compound; symmetry; functional; O 2p electron count per atom (filled states); normalized first moment of the occupied O 2p projected density of states about the VBM [eV]
Y2MnCrO6; #14; r²SCAN+U; 5.0; -3.62